DFT results

According to r²SCAN on HSE06 geometries, a Ba atom occupying a Zr lattice site in monoclinic zirconium(IV) oxide (P21/c) (charge -1, spin 1/2, about C1 symmetry, nucleus: Zr with 7 O at 1.99 to 2.36 Å, 2.29 Å from the atom with the most spin) (remark: this charge is never the stable one) has a quadrupole interaction constant eQV_zz/h for zirconium-91 of -44.4 MHz and a Voronoi spin population of the atom of -0.013 electrons.